DFT results

Compound; Symmetry; System; Theory; Remark; Result
VW; Fd3̄m; +0.75% biaxial strain in the (111) plane; PET-OMat-S (machine-learned potential); -; lowest ω_opt(Γ) (< 0 if imaginary) 176.6 cm⁻¹
RuMo₅Al₂; P4̄m2; -; DFT-HSE06; doubtful: it includes the strain energy of another functional's geometry; heat of formation -0.25 eV per atom
SrZnCdF₆; P312; -; optB88-vdW; -; heat of formation -2.96 eV per atom
bismuth sulfide bromide (BiSBr); P2₁/m; +1.6% biaxial strain in the (100) plane, other dimensions held; HSE06+D3; -; "avg. NN distance rNN 2.735 Å; shortest center-to-vertex distance in the S coordination polyhedron 2.594 Å; d_max from S to its first coordination shell 2.747 Å"
Ruddlesden–Popper NaLaTiO₄; -; -; DFT-r2SCAN; -; volume per atom 13.3 A^3/atom
Ag₅Sn; R32; -; DFT-HSE06; -; volume per atom 18.6 A^3/atom
Y₂GeCl₂; C2/m; -; DFT (LDA); -; near-Fermi-level density of states (DOS, window half-width ≈ 0.4 eV) 0.189 states/eV per atom
MgHg₇SSe₇; P3m1; -; DFT-r2SCAN; doubtful: two programs disagree under PBEsol; length of lattice vector c 28.29 Å